Calculated properties

* amorphous In2O3 (a-In2O3), In atom (bonded to 6 O; 2.62 Å from the defect) at interstitial H (charge -1; as H on metal; nearest metals In at 1.7 Å, In at 2.2 Å, In at 2.6 Å, In at 2.8 Å and In at 2.9 Å): LAK on r2SCAN geometries (remark: such values missed their lab check, which had only other elements; a learned potential made the glass; usually not the lowest form at this charge) quadrupole coupling C_Q of ¹¹⁵In -199 MHz
* initially bare Cu(100), then modified (added Cl: 7.9 per nm²), recoil ejection of CuCl from the surface, kick along the outward normal to the group CuCl as a whole with ligands that it shared with its neighbours, which has 8 Cu-Cu, 1 Cu-Cl and 3 Cl-Cu bonds to the surface and whose Cu lies 1.66 Å below the highest atom, 1.01 nm² cell at 0 K, one trajectory after a recoil of 6.533 eV: r2SCAN molecular dynamics force pulling the CuCl back (at 15.45 fs) 2.25 eV/Å, force pulling the CuCl back (at 31.66 fs) 1.87 eV/Å, force pulling the CuCl back (at 48.14 fs) 0.91 eV/Å, force pulling the CuCl back (at 68.43 fs) 0.73 eV/Å, force pulling the CuCl back (at 85.9 fs) 0.89 eV/Å, force pulling the CuCl back (at 107.22 fs) 0.83 eV/Å
* the reaction Si3H8* → SiH3SiHSiH3* + H* on Si-terminated NbSi2(10-12) precovered with 13.7 Si per nm², 1.53 nm² cell: harmonic transition-state theory on RPBE//rev-vdW-DF2 (remark: the layer has a lower arrangement that the search missed; the reactant is unbound in this method, so this means little) log10 of the forward rate constant in s⁻¹ (200 °C) 4.7, log10 of the forward rate constant in s⁻¹ (300 °C) 5.9, log10 of the forward rate constant in s⁻¹ (400 °C) 6.8
* amorphous InGaZnO4 with 6.9 OH groups/nm², C atom (bonded to 2 H and 2 C) of intact adsorbed (3-dimethylaminopropyl)dimethylindium, θ = 0.86 nm⁻²: PBEsol ΔSCF on r2SCAN+rVV10 geometries (remark: not checked against measurements; one small patch, and a learned potential made the glass; the surface is metastable, as it has a lower form; partly dissociated, with a bond stretched by over 18%; a bond of the surface opens) core-level C 1s binding-energy shift (relative to C bonded to 2 H and 2 C in gaseous InMe2(dmp)) -0.89 eV
* adsorbed CH3CCHNCH3 → adsorbed CH3NCHCCH2 + adsorbed H on θ-CuAl2(101) with Al/Cu termination: r2SCAN+rVV10//rev-vdW-DF2 (remark: the same calculation in rev-vdW-DF2 missed its lab check; the surface itself rearranges) activation barrier from the adsorbed reactant 1.33 eV
* step MoBr* → Mo* + Br* on the Si-terminated Mo3Si(110) surface with a Si precoverage of 14.8 nm⁻², in-plane cell area 1.35 nm²: r2SCAN+rVV10//rev-vdW-DF2 (remark: the same calculation in rev-vdW-DF2 missed its lab check on clean surfaces' barriers; the surface itself rearranges; the layer has a lower arrangement that the search missed; the layer rearranges into a higher form than its reference, and a lower one may exist; the top lies below the separated reactants or products) activation barrier from the adsorbed reactant 0.75 eV, reverse activation barrier from the separately adsorbed products -0.17 eV
* surface reaction CH2CH2C(O)CHCCCH_ads → CH2CH2CO_ads + CHCCCH_ads over Ir(100): harmonic transition-state theory on rev-vdW-DF2 (remark: this method missed its lab check on barriers; close to its periodic image, so may depend on the cell's size; the barrier may be too low, as DFT didn't follow the whole path) log10 of the forward rate constant in s⁻¹ (200 °C) 5.5, log10 of the forward rate constant in s⁻¹ (300 °C) 6.8, log10 of the forward rate constant in s⁻¹ (400 °C) 7.7, log10 of the backward rate constant in s⁻¹ (300 °C, per site at unit coverages) 1.6
* AlAs (F-43m), Zn interstitial at the Al-core 90° Shockley partial dislocation, Burgers vector 1/6⟨112⟩, line along ⟨110⟩, glide plane (111), core structure: glide set, with the double-period reconstruction, one defect per 16.1 Å of line: dielectric-dependent r2SCAN hybrid on r2SCAN geometries (remark: the same calculation in r2SCAN missed its lab check in Si; includes the potential of a charged line, which depends on the cell) binding energy to the dislocation (positive if they attract, charge +2) 1.68 eV